- stishovite (SiO2) in P42/mnm, (100) surface, 6.4 Å film: DFT-PBE average nearest-neighbor distance 1.739 Å, distance between the top and bottom atomic planes of the slab 6.023 Å, shortest nearest-neighbor distance 1.700 Å
- cubic MnZn(110) in Pm-3m, 10.4 Å thick: DFT-PBEsol average nearest-neighbor distance 2.541 Å, distance between the top and bottom atomic planes of the slab 8.559 Å, shortest nearest-neighbor distance 2.528 Å